the reaction Mo(CH2CHCH2)Cp(CO)2* → Mo(CH2CCH2)Cp(CO)2* + H* on Mo(321) precovered with 10.8 H per nm², 1.67 nm² cell; rev-vdW-DF2 (remark: this method missed its lab check on clean surfaces' barriers; an adsorbate's ring lies on the surface, and has nearly left its metal; the barrier may be too low, as DFT didn't follow the whole path); activation barrier from the adsorbed reactant: 0.19 eV
Al<sub>2</sub>O<sub>3</sub>/Ge(001) interface, Ge dangling bond (backed by three Ge) (charge +1; 0.3 Å into the Ge from the interface; nearest its centre are Ge at 0.0 Å, O at 1.8 Å and Ge at 2.5 Å) in a stack; PBEsol on HSE06 geometries (remark: atoms' shifts narrowly missed their lab check; one small model of the interface; includes a wider rearrangement of the stack); initial-state Ge 2p binding-energy shift caused by the defect (one atom 0.0 Å from the defect's centre): 0.92 eV; initial-state O 1s binding-energy shift caused by the defect (one atom 1.8 Å from the defect's centre): 2.67 eV; initial-state Ge 2p binding-energy shift caused by the defect (one atom 2.5 Å from the defect's centre, the lower in value of 2 sorts there): 0.18 eV; initial-state Ge 2p binding-energy shift caused by the defect (mean over 2 atoms 2.5 Å from the defect's centre, the higher in value of 2 sorts there): 0.32 eV; initial-state O 1s binding-energy shift caused by the defect (one atom 2.8 Å from the defect's centre): -0.48 eV; initial-state Al 2p binding-energy shift caused by the defect (one atom 3.0 Å from the defect's centre): 0.86 eV
the reaction CHNC(CH3)NCH* → CHNC(CH3)NC* + H* on Al/Ru-terminated RuAl(110); optB88-vdW//rev-vdW-DF2 (remark: the same calculation in rev-vdW-DF2 missed its lab check); activation barrier from the adsorbed reactant: 0.33 eV
SiOₓ (amorphous, x = 1.75, cell formula Si<sub>40</sub>O<sub>70</sub>), one NH3 molecule; r²SCAN+rVV10 (remark: not checked against measurements; the glass is a bond-switching model); solution energy at the lowest site (from the free gas, negative if bound, median over 5 cells): -0.69 eV; solution energy at the lowest site with zero-point energy (from the free gas, negative if bound, median over 5 cells): -0.57 eV
ferroelectric o-phase (Pca21) Hf<sub>0.5</sub>Zr<sub>0.5</sub>O<sub>2</sub> (001) layer between two grounded Ta-terminated TaN (111) contacts, 8 cation planes across the film, ordered alloy, misfit taken up by straining the rock-salt TaN, abrupt single-domain approximation, P measured from cubic fluorite, 1/2 H inserted per terminal cation at the top interface, downward polarization; LDA on r²SCAN+rVV10 geometries (remark: not checked against measurements; an electrode reconstructed in the reference capacitor; includes any change in the interface's reconstruction); energy change from the stoichiometric interface (relative to H2 at 0 K, uncorrected): -1.01 eV per H added
HfO2 (Pca21), Mg on Hf's site next to Si on Hf's site, charge -1, spin 1/2, about C1 symmetry, nucleus: O with 1 Si at 1.75 Å and 1 Hf at 2.44 Å, with the most spin; HSE (remark: this charge is never the stable one; the electron may be partly the host's own); isotropic ¹⁷O hyperfine coupling a: -50.3 MHz; axial ¹⁷O hyperfine coupling b (A∥ = a + 2b): -116 MHz; quadrupole coupling eQVzz/h of ¹⁷O: -11.3 MHz; field-gradient asymmetry η: 0.85; net spin on the atom (in its Voronoi cell): 0.737 electrons; net s spin on the atom (in its PAW sphere): 0.012 electrons
ZrSi<sub>2</sub> (zirconium disilicide) (Cmcm, #63), S bound to the Zr vacancy; r²SCAN (remark: not checked against measurements); log10 of the vacancies per host atom needed to trap half of the S (100 °C): -32.8; log10 of the vacancies per host atom needed to trap half of the S (400 °C): -18.5; log10 of the vacancies per host atom needed to trap half of the S (800 °C): -11.8
perovskite KNbO3, (111) film at 0% biaxial strain, space group R3m, pseudocubic axes a ≤ b ≤ c; DFT-LDA (remark: the same calculation in PBEsol on the r2SCAN+rVV10 structure missed its lab check; functionals give different space groups); optical permittivity along a: 5.87; optical permittivity along b: 5.84; optical permittivity along c: 5.84
Cl atom on Si-terminated IrSi(011) with axes b < a < c and a PF<sub>3</sub> precoverage of 4.4 nm⁻², supercell area of 1.57 nm²; optB88-vdW//rev-vdW-DF2 (remark: the same calculation in rev-vdW-DF2 missed its lab check on clean surfaces); adsorption energy (negative if bound): -3.35 eV; change in adsorption energy from the clean surface (positive if weaker): 0.25 eV
the reaction Ir(EtCp)(cod)* → Ir(EtCp)* + cod* on Ir(211) precovered with 7.7 CO per nm², 1.82 nm² cell, cod: 1,5-cyclooctadiene; harmonic transition-state theory on RPBE//rev-vdW-DF2 (remark: the path may rise further; only an estimate, as no saddle converged; may be too fast, as any rise to the separated fragments isn't counted; the reactant is unbound in this method, so this means little); log10 of the forward rate constant in s⁻¹ (200 °C): -35.9; log10 of the forward rate constant in s⁻¹ (300 °C): -27.2; log10 of the forward rate constant in s⁻¹ (400 °C): -21.1
missing Si atom close to the SiO<sub>2</sub>/Si(111) heterointerface, Si side of interface 1, 1.9 Å in, site bound to 4 Si; HSE (remark: one site in one model; a nearby site is lower; a lower state of another sort isn't counted; the carrier is trapped on other atoms nearby; this method missed its lab check); transition level above valence band of Si (0/-2): 1.02 eV; transition level below conduction band of Si (0/-2): 0.10 eV; transition level above valence band of amorphous SiO2 (0/-2): 4.52 eV; transition level below conduction band of amorphous SiO2 (0/-2): 2.95 eV
zinc blende GaN with Sr on 12.5% of the cation sites and Zr on 12.5% of the cation sites, stress-free, one quasi-random Ga36Sr6Zr6N48 cell; r²SCAN (remark: not checked against measurements); lattice constant a: 4.688 Å
β-Si<sub>3</sub>N<sub>4</sub>(0001) slab covered with 6.0 F/nm² and 6.0 NH/nm², etch step (*N)SiF3 + H(g) → *N• + SiHF3(g) (H• breaking the last Si-N back bond, from the Si side; once the site has reacted with 2 HF), cell area 1.50 nm²; r²SCAN+rVV10 (remark: one edge is a state of the slab's back); highest occupied level of the slab (before the step, relative to vacuum): -6.38 eV; lowest unoccupied level of the slab (before the step, relative to vacuum): -1.76 eV; highest occupied level of the slab (after the step, with any gaseous product gone, relative to vacuum): -6.18 eV
Mo<sub>3</sub>Si (trimolybdenum silicide) (Pm-3n, #223), Cr<sub>3</sub>Si prototype, [100] tensile loading, all other stresses zero; r²SCAN; distance between the Mo-Mo neighbours that the load stretches most (at 12.5% tensile strain): 2.748 Å; distance between the Mo-Mo neighbours that the load stretches most (at 15% tensile strain): 2.809 Å; distance between the Mo-Mo neighbours that the load stretches most (at 17.5% tensile strain): 2.870 Å
ferroelectric o-phase (Pca21) Hf<sub>0.5</sub>Zr<sub>0.5</sub>O<sub>2</sub> (001) layer between two grounded N-terminated TiN (111) contacts, 8 cation planes thick, ordered alloy, rock-salt TiN strained to fit the film, abrupt single-domain model, polarization counted from cubic fluorite, with 1/2 O added and 1/2 H added for each outermost cation at its top interface, polarized toward the top interface; r²SCAN+rVV10 (remark: not checked against measurements; an electrode reconstructed); out-of-plane polarization in the film's middle as a share of the bulk's: 104 %
oxidative addition Pt(CH<sub>3</sub>)<sub>2</sub>(CO)<sub>2</sub>(g) + CH<sub>3</sub>CH<sub>2</sub>I(g) → Pt(C<sub>2</sub>H<sub>5</sub>)(CH<sub>3</sub>)<sub>2</sub>I(CO)<sub>2</sub>(g); ωB97M-V//ωB97X-D3(BJ) (remark: this method missed its lab check on activation energies; backside and radical paths weren't searched); activation enthalpy at 298 K (from separated reactants, singlet path): 199.1 kJ/mol
Pd adsorbed on free-standing monolayer 1T-PtS<sub>2</sub>; HSE (remark: not checked against measurements); binding energy of the free neutral atom to the sheet (positive if bound): 1.70 eV
PbZrO3 (Pbam), Co on Pb's site, on the 4g site with 4 O neighbours at a mean 2.50 Å, with the pure elements as reservoirs; rev-vdW-DF2 with HSE06 band edges (remark: not checked against measurements); formation energy with Fermi level in mid gap: 2.00 eV; most stable charge with Fermi level in mid gap: 0.00 e
cubic zinc telluride, iron interstitial; DD-RSH-CAM; distance from the Fe atom to its nearest neighbour, Zn (charge +2): 2.84 Å; distance from the Fe atom to its nearest neighbour, Zn (charge +1): 2.74 Å
Ru substitutional for W at the C11b WSi<sub>2</sub> (211) twin boundary, solute at its minimum-energy site, area per solute 0.85 nm²; r²SCAN; shortest Ru-Si distance from the solute: 2.48 Å; shortest Ru-W distance from the solute: 3.07 Å; Bader charge of the Ru solute: -0.75 e; Voronoi volume of the Ru solute: 13.7 Å³
zinc-blende InP (F-43m), Be on In's site next to Se on P's site, charge 0, C3v symmetry; PBEsol at r²SCAN's lattice; mean distance from Be to 3 P neighbours (for the defect's Be, 64-site cell, one k-point): 2.232 Å
Si(110), with one H on each top Si atom, ordered monolayer of the alkyne C12H5F17 (Si-H* + R-C≡CH → Si-CH=CHR*, R = 1H,1H,2H,2H-perfluorodecyl), 3.19 molecules per nm², 2 per cell; rev-vdW-DF2 (remark: this kind of calculation missed its lab check; such tilts were far too large); mean tilt of the tails from the surface normal: 36 degrees
zircon-type ZrSiO<sub>4</sub>, defect pair of substitutional fluorine on the oxygen site and substitutional yttrium on the zirconium site, charge +1, spin 1/2, about C1 symmetry, nucleus: O with 1 Si at 1.67 Å, 1 Zr at 2.20 Å and 1 Y at 2.62 Å, with the most spin; HSE; principal ¹⁷O hyperfine value (smallest in size): 36.0 MHz; principal ¹⁷O hyperfine value (middle in size): 36.9 MHz; principal ¹⁷O hyperfine value (largest in size): -233 MHz; core-polarization part of the isotropic ¹⁷O hyperfine coupling: 75.7 MHz
4H-SiC(0001):OH, with a 1:1 ratio of OH to top-layer Si atoms, ordered monolayer of the aminosilane C14H16F17NSi (O-H* + R-SiMe2(NMe2) → O-SiMe2R* + HNMe2, R = 1H,1H,2H,2H-perfluorodecyl); r²SCAN+rVV10 on rev-vdW-DF2 geometries (remark: not checked against measurements; on the hexagonally stacked one of this polytype's two terraces; a small difference, which magnifies errors; at one density or more, the reference surface relaxed to a lower form); reaction energy per added molecule (on going from 2.04 to 2.44 per nm², negative if favourable): 0.0 eV; reaction energy per added molecule (on going from 2.44 to 3.05 per nm², negative if favourable): -1.1 eV
α-aluminium oxide, defect pair of substitutional germanium on the aluminum site and substitutional magnesium on the aluminum site, charge -1, spin 1/2, about C3 symmetry, nucleus: Mg with 6 O at 1.95 to 2.11 Å, part of the defect, 2.72 Å from the atom with the most spin; PBEsol on HSE06 geometries (remark: this charge is never the stable one); quadrupole coupling eQVzz/h of ²⁵Mg: 5.11 MHz; net spin on the atom (in its Voronoi cell): -0.001 electrons
non-crystalline ZrF<sub>4</sub>, reaction ZrH2* + 2 F* → Zr vacancy + ZrH2F2(g) at a top Zr atom (originally bonded to 6 F), 1.39 nm² supercell; HSE06-D3(BJ)//r²SCAN+rVV10 (remark: not checked against measurements; one site of one small amorphous model); desorption energy of the etch product: 3.28 eV
amorphous indium gallium zinc oxide with an atomic ratio of In:Ga:Zn = 4:1:1, O atom (bonded to 2 In and 1 Ga at 1.79 to 2.20 Å), undefected host, quenched structure no. 7; r²SCAN (remark: such values missed their lab check; a learned potential made the glass); quadrupole coupling C_Q of ¹⁷O: 3.83 MHz; field-gradient asymmetry η: 0.39
amorphous ternary oxide containing gallium and zinc in a mole ratio of 1 to 1, O atom (neighbours Ga at 1.83 Å (which has 4 O), Zn at 1.92 Å (4 O), Zn at 2.00 Å (3 O); 3.23 Å from the defect) at an O vacancy (charge 0; the missing O was bonded to 4 Zn; nearest metals Zn at 1.8 Å, Zn at 1.8 Å, Zn at 1.9 Å, Zn at 3.0 Å and Ga at 3.3 Å); HSE06 on r²SCAN geometries (remark: such values missed their lab check; a learned potential made the glass); quadrupole coupling C_Q of ¹⁷O: 5.43 MHz; field-gradient asymmetry η: 0.43
HfF<sub>4</sub>(-111) facet, ligand transfer F* + HCl → Cl* + HF, which hands Cl to a top Hf atom (originally bonded to 6 F), 1.78 nm² supercell; RPBE//r²SCAN+rVV10 (remark: not checked against measurements); energy of the most strongly bound state found (relative to the separated reactants): 0.16 eV; reaction energy (from the most strongly bound state found to the separated products): 0.14 eV
amorphous In-Zn oxide (In:Zn = 1:2), O atom (bonded to 3 In; 3.84 Å from the defect) at interstitial H (charge -1; as H on metal; nearest metals Zn at 1.7 Å, Zn at 2.0 Å, In at 2.0 Å, In at 2.8 Å and Zn at 3.3 Å); LAK on r²SCAN geometries (remark: such values missed their lab check; a learned potential made the glass; it may ionize in a larger cell; usually not the lowest form at this charge); quadrupole coupling C_Q of ¹⁷O: 4.68 MHz
α-cristobalite-type SiO<sub>2</sub>(101) with a surface OCH<sub>3</sub> concentration of 4.9 × 10¹⁸ m⁻², S atom (in C2H5S; bonded to C, and to C of the surface; accepting an H bond from O) of reacted EtSH (split into C3H8S (with CH3 from the slab, with no bond to the surface) and H (on O)), coverage 0.61 × 10¹⁴ cm⁻²; PBEsol ΔSCF on r²SCAN+rVV10 geometries (remark: its lab check passed, but had no case like this; other products may be lower); core-level S 2p3/2 binding energy (from the vacuum level of the adsorbate-free surface, calibrated to one measured line): 168.18 eV
reaction Ni(CH2CHCH2)(Cp)* → Ni(CH2CHCH)(Cp)* + H* on Ni-terminated δ-Ni2Si(100) (axes b < a < c) precovered with 13.4 Si per nm², supercell area of 1.05 nm²; optB88-vdW//rev-vdW-DF2 (remark: the same calculation in rev-vdW-DF2 missed its lab check on clean surfaces' barriers; the surface itself rearranges; it binds differently on the clean surface); energy of the transition state less that on the clean surface, both relative to the gas: 1.94 eV